* amorphous In-Ga-Zn-O (In:Ga:Zn = 2:3:1), In atom (bonded to 6 O and 1 H; to 6 O without the defect; 1.97 Å from the defect) at interstitial H (charge -1; as H on metal; nearest metals In at 1.9 Å, In at 2.0 Å, Ga at 3.0 Å, Ga at 3.2 Å and In at 3.4 Å): r2SCAN (remark: not checked against measurements; a learned potential made the glass; the structure isn't a minimum in HSE06; usually not the lowest form at this charge; without the cell's charged background, about 0.2 eV higher per unit of positive charge; with the core hole its sign may differ) initial-state In 1s core-level binding energy shift relative to the In average in the defect-free film 0.09 eV, In 1s binding energy shift in the initial-state approximation, relative to the same atom without the defect 0.11 eV
* amorphous In-Ga-Zn-O (In:Ga:Zn = 3:1:1), In atom (with a share of the trapped electrons; neighbours O at 2.23, 2.25, 2.28, 2.28 and 2.39 Å; nearest metal Ga at 2.65 Å; 2.62 Å from the defect) at interstitial H (charge -1; as a hydroxyl; nearest metals Ga at 2.4 Å, In at 2.5 Å, In at 2.6 Å, Ga at 2.9 Å and In at 3.1 Å): r2SCAN (remark: not checked against measurements; a learned potential made the glass; it may ionize in a larger cell; metals trap two of the electrons, and in HSE06 such forms are almost never as stable as charge +1; includes a lasting rearrangement of the glass; without the cell's charged background, about 0.2 eV higher per unit of positive charge; with the core hole its sign may differ) initial-state In 1s core-level binding energy shift relative to the In average in the defect-free film 0.13 eV, In 1s binding energy shift in the initial-state approximation, relative to the same atom without the defect 0.33 eV
* amorphous In-Zn oxide (In:Zn = 2:1), In atom (bonded to 5 O and 1 H; to 5 O without the defect; 1.87 Å from the defect) at interstitial H (charge -1; as H on metal; nearest metals In at 1.8 Å, In at 1.9 Å, Zn at 2.6 Å, In at 3.2 Å and Zn at 3.5 Å): r2SCAN (remark: not checked against measurements; a learned potential made the glass; usually not the lowest form at this charge; without the cell's charged background, about 0.2 eV higher per unit of positive charge; with the core hole its sign may differ) initial-state In 1s core-level binding energy shift relative to the In average in the defect-free film -0.03 eV, In 1s binding energy shift in the initial-state approximation, relative to the same atom without the defect 0.26 eV
* amorphous In-Ga-Zn-O (In:Ga:Zn = 1:4:1), In atom (bonded to 5 O; 2.73 Å from the defect) at interstitial H (charge -1; as a hydroxyl; nearest metals Zn at 2.7 Å, In at 2.7 Å, In at 3.1 Å, Zn at 3.2 Å and Ga at 3.3 Å): r2SCAN (remark: not checked against measurements; a learned potential made the glass; metals trap two of the electrons, and in HSE06 such forms are almost never as stable as charge +1; without the cell's charged background, about 0.2 eV higher per unit of positive charge; with the core hole its sign may differ) initial-state In 1s core-level binding energy shift relative to the In average in the defect-free film -0.20 eV, In 1s binding energy shift in the initial-state approximation, relative to the same atom without the defect 0.12 eV